Calculated properties

According to vdW-DF3-opt2, the trigonal HfPt2O6 (10-11) surface in P-31m, No. 162 (12.5 Å film) has an E_vac − E_VBM of 6.3 eV.

At the HSE12s level, the (100) surface of Bi2Se2Te in Immm (8.5 Å film) shows an E_vac − E_VBM of 5.6 eV.

According to DFT-r2SCAN, a (001)-oriented slab of cesium borohydride (CsBH4) (about 14 Å thick (on the ordered crystal's own axes)) has an E_vac − E_VBM of 6.7 eV.

At the LAK level, the (11-20) surface of Ge3SeTe2 in P3m1 (8.2 Å film) shows an E_vac − E_VBM of 4.9 eV.

At the PBEsol+D3(BJ) level, a 2D form of rhombohedral TeSe2 in R-3m, No. 166 (2 layers) shows an E_vac − E_VBM of 5.6 eV.

According to DFT-r2SCAN, the (110) surface of BaAu2Si in I41/amd (3.8 Å film) has an E_vac − E_VBM of 3.5 eV.

At the DFT-HSE06 level, the rhombohedral LiAuH2 (11-20) surface in R-3m, No. 166 (14.1 Å film) shows an E_vac − E_VBM of 5.2 eV.

According to DFT-r2SCAN, the (001) surface of NaAlSe2 in C2/m (16.9 Å film) has an E_vac − E_VBM of 6.5 eV.

At the HISS level, the cubic Ti6CSb2 (101) surface in Fm-3m, No. 225 (4.8 Å film) shows an E_vac − E_VBM of 4.4 eV.

According to DFT-PBEsol, the (010) surface of InGaPAs in Pmm2 (18.3 Å film) has an E_vac − E_VBM of 4.9 eV.

At the r2SCAN+D3(BJ) level, a sheet of AgP2VS6 in P2/c (2 layers) (remark: not the ground state) shows an E_vac − E_VBM of 6.0 eV.

According to TPSS, a sheet of Hf3ZrS8 has an E_vac − E_VBM of 6.5 eV.

According to DFT-HSE06, the triclinic Ba2Se3 (010) surface in P-1, No. 2 (4.9 Å film) has an E_vac − E_VBM of 4.6 eV.

At the DFT-HSE06 level, the tetragonal Ba2TeH2 (101) surface in I4/mmm, No. 139 (12.4 Å film) shows an E_vac − E_VBM of 3.0 eV.

At the HISS+SOC level, the (100) surface of YTaN2O in Pnma (8.5 Å film) shows an E_vac − E_VBM of 6.3 eV.

According to DFT (LDA), the monoclinic Sr2GeNAs (010) surface in P21/m, No. 11 (7.9 Å film) has an E_vac − E_VBM of 2.8 eV.